Formula & System & Functional & Remark & Result \\
\hline
α-cristobalite SiO2(101) with 4.9 single silanols per nm² & C atom (in C8H20MoN3; bonded to 3 H and C; one of 6 alike) of the adsorbed product of the step O-Mo(NtBu)2(NMe2)* + NH3 → O-Mo(NtBu)2(NH2)* + HNMe2 (earlier: Mo(NtBu)2(NMe2)2 binds at O-H and loses NMe2 as HNMe2), coverage 0.61 per nm² & r²SCAN ΔSCF on r²SCAN+rVV10 geometries & not checked against measurements; the product may have lower forms & core-level C 1s binding-energy shift (relative to C bonded to 3 H and C in gaseous Mo(NtBu)2(NMe2)2) 0.30 eV; initial-state part of the C 1s shift (relative to C bonded to 3 H and C in gaseous Mo(NtBu)2(NMe2)2) 0.79 eV; final-state (screening) part of the C 1s shift (relative to C bonded to 3 H and C in gaseous Mo(NtBu)2(NMe2)2) -0.49 eV \\
bare Si(100) slab with p(2×2) dimer buckling & C atom (in C9H17HfN2; bonded to H, 2 C and Hf; one of 5 alike) of the adsorbed product of the step HfCp(NMe2)3 → Hf(C5H5)(NMe2)2* + NMe2*, θ = 0.85 nm⁻² & HSE06 ΔSCF on r²SCAN+rVV10 geometries & not checked against measurements; the product may have lower forms & shift in carbon 1s binding energy from that of carbon bonded to H, 2 C and Hf in gaseous cyclopentadienyltris(dimethylamido)hafnium 0.22 eV \\
amorphous HfO2 surface at a coverage of 6.7 OH per nm² & C atom (bonded to H, C and N; 0.5 Å below the adsorbate-free surface's top heavy atom) of intact adsorbed imidazole, θ = 0.84 nm⁻² & r²SCAN ΔSCF on r²SCAN+rVV10 geometries & not checked against measurements; one small patch, and a learned potential made the glass & core-level C 1s binding-energy shift (relative to C bonded to H, C and N in gaseous imidazole, 1.37 and 1.37 Å from its heavy neighbours) -0.74 eV; initial-state part of the C 1s shift (relative to C bonded to H, C and N in gaseous imidazole, 1.37 and 1.37 Å from its heavy neighbours) 0.57 eV; final-state (screening) part of the C 1s shift (relative to C bonded to H, C and N in gaseous imidazole, 1.37 and 1.37 Å from its heavy neighbours) -1.31 eV \\
bare RuAl(110) & C atom (bonded to 3 H and N; one of 6 alike) of intact adsorbed Al(NMe2)3, coverage 1.00 per nm² & PBEsol ΔSCF on r²SCAN+rVV10 geometries & not checked against measurements & core-level C 1s binding-energy shift (relative to C bonded to 3 H and N in gaseous Al(NMe2)3, after adding the adsorbate-free surface's work function) -0.80 eV \\